PBEsol+D3 run on ordered Ga0.75Al0.25P0.5As0.5 (Fmm2, #42), (100) in-plane biaxial strain of +1.5% finished: mean atomic volume = 21.9 A^3/atom
optPBE-vdW run on FeNiCu2 (P4mm) finished: mean atomic volume = 11.8 A^3/atom
PET-OMat-S (machine-learned potential) run on TaAs (tantalum arsenide) (I41md, #109) finished: mean atomic volume = 17.6 A^3/atom
PET-OMAD-S (machine-learned potential) run on ZrTlAg3S4 (P-43m, #215) finished: mean atomic volume = 26.2 A^3/atom
PET-MAD-S 1.6 (machine-learned potential) run on Cd2Hg3S5 (R3m) finished: mean atomic volume = 25.8 A^3/atom
r2SCAN run on Cu3Mo4 (Fmmm, #69), +2.4% uniaxial strain parallel to [001] finished: mean atomic volume = 14.0 A^3/atom
r2SCAN run on NbAlSc2O7 (Cm, #8) finished: mean atomic volume = 13.1 A^3/atom
PET-OMat-S+D3(BJ) (machine-learned potential) run on ordered Ag2Si0.5Ge0.5S3 (Cm, #8), under 2 GPa finished: mean atomic volume = 20.2 A^3/atom
r2SCAN+rVV10 run on TaBa2O4 (I4/mmm, #139), -1.6% uniaxial strain parallel to [001] finished: mean atomic volume = 15.7 A^3/atom
MACE-MPA-0 (machine-learned potential) run on Pt6CrSb (P4/mmm, #123) finished: mean atomic volume = 16.1 A^3/atom
PBEsol run on RuMnLaBaO6 (I-4, #82) (remark: doubtful: a missing or small moment may come from starting with too little spin, or none) finished: mean atomic volume = 11.9 A^3/atom
PET-MAD-S 1.6 (machine-learned potential) run on ordered Ta0.5Nb0.5Pd3 (P-6m2, #187), (11-20) in-plane biaxial strain of -1% finished: mean atomic volume = 15.1 A^3/atom